Simulation summary

At the PBE level, LuYAl2O6 (space group Pmc21) shows a mass per unit volume of 6.65 g/cm³, an energy relative to the most stable decomposition products of 28 meV per atom and a cohesion energy of 6.67 eV per atom.
According to r²SCAN, BaPPd (space group P63/mmc) has a mass per unit volume of 6.23 g/cm³, an energy relative to the most stable decomposition products of 33 meV per atom, a cohesion energy of 4.25 eV per atom and a total DOS at the Fermi energy of 0.50 per eV per atom.
At the PBE level, HfLuNbO6 (space group C2/c) shows a mass per unit volume of 7.99 g/cm³, an energy relative to the most stable decomposition products of 104 meV per atom and a cohesion energy of 7.16 eV per atom.
According to r²SCAN, GaIrMg2 (space group F-43m) has a mass per unit volume of 8.28 g/cm³, a cohesion energy of 3.69 eV per atom and a total DOS at the Fermi energy of 0.39 per eV per atom.
At the r²SCAN level, CaF6Mg2 (space group P63/mcm) shows a mass per unit volume of 2.97 g/cm³, an energy relative to the most stable decomposition products of 39 meV per atom and a cohesion energy of 5.13 eV per atom.
According to r²SCAN, Mn3Na2S4 (space group C222) has a mass per unit volume of 2.63 g/cm³ and a cohesion energy of 3.81 eV per atom.
At the r²SCAN level, MnSc2GaO6 (space group P-6m2) shows a mass per unit volume of 4.69 g/cm³, an energy relative to the most stable decomposition products of 27 meV per atom and a cohesion energy of 6.07 eV per atom.
According to PBE, BaMnCl6 (space group R-3) has a mass per unit volume of 3.14 g/cm³, an energy relative to the most stable decomposition products of 26 meV per atom and a cohesion energy of 3.31 eV per atom.
At the r²SCAN level, AsCrLiNa (space group P4/nmm) shows a mass per unit volume of 3.91 g/cm³, an energy relative to the most stable decomposition products of 235 meV per atom and a cohesion energy of 2.56 eV per atom.
At the r²SCAN+rVV10 level, Al4SrTe7 (space group Pmn21) shows a mass per unit volume of 4.43 g/cm³, an energy relative to the most stable decomposition products of 58 meV per atom and a cohesion energy of 3.62 eV per atom.
According to r²SCAN, I2Ni3O12 (space group P-3) has a mass per unit volume of 5.23 g/cm³, an energy relative to the most stable decomposition products of 78 meV per atom and a cohesion energy of 3.49 eV per atom.
According to PBE, Mg3P2Ru (space group Pn-3m) has a mass per unit volume of 3.75 g/cm³, an energy relative to the most stable decomposition products of 333 meV per atom, a cohesion energy of 3.29 eV per atom and a total DOS at the Fermi energy of 0.47 per eV per atom.
At the r²SCAN level, Na2O3Ti (space group C2/m) shows a mass per unit volume of 3.60 g/cm³, an energy relative to the most stable decomposition products of 6 meV per atom and a cohesion energy of 5.22 eV per atom. Measurements on Na2O3Ti (phase not stated) find a density of 3.19 g/cm³.
According to r²SCAN, AsLi2Na (space group Fm-3m) has a mass per unit volume of 2.84 g/cm³, an energy relative to the most stable decomposition products of 20 meV per atom and a cohesion energy of 2.49 eV per atom.
According to r²SCAN+U+rVV10, Al2H3O6V (space group Pnma) has a mass per unit volume of 3.64 g/cm³ and an energy relative to the most stable decomposition products of 11 meV per atom.
At the vdW-DF-cx level, BiCaI6K (space group C2) shows a mass per unit volume of 4.24 g/cm³ and an energy relative to the most stable decomposition products of 34 meV per atom.
At the r²SCAN level, CoGeSr (space group Pnma) shows a mass per unit volume of 5.04 g/cm³, an energy relative to the most stable decomposition products of 173 meV per atom and a cohesion energy of 3.77 eV per atom.
According to r²SCAN+rVV10, BaClN3 (space group P21/m) has a mass per unit volume of 3.76 g/cm³, an energy relative to the most stable decomposition products of 6 meV per atom and a cohesion energy of 4.73 eV per atom.
According to r²SCAN+rVV10, AsCl6KTl2 (space group C2/m) has a mass per unit volume of 4.07 g/cm³, an energy relative to the most stable decomposition products of 34 meV per atom and a cohesion energy of 2.93 eV per atom.
At the r²SCAN+rVV10 level, NaO6Ti2V (space group Cmcm) shows a mass per unit volume of 3.69 g/cm³, an energy relative to the most stable decomposition products of 42 meV per atom and a cohesion energy of 6.28 eV per atom.
According to r²SCAN, Ac2BaO8Si2 (space group R-3m) has a mass per unit volume of 7.08 g/cm³ and a cohesion energy of 6.62 eV per atom.
At the r²SCAN level, TaSeS (space group R3m) shows a mass per unit volume of 7.38 g/cm³, an energy relative to the most stable decomposition products of 1 meV per atom, a cohesion energy of 5.55 eV per atom and a total DOS at the Fermi energy of 0.52 per eV per atom.
At the r²SCAN+rVV10 level, Ge2SeTe (space group R3m) shows a mass per unit volume of 5.84 g/cm³, an energy relative to the most stable decomposition products of 53 meV per atom and a cohesion energy of 3.43 eV per atom.
At the PBE level, BrCaI (space group R-3) shows a mass per unit volume of 2.46 g/cm³, an energy relative to the most stable decomposition products of 30 meV per atom and a cohesion energy of 3.36 eV per atom.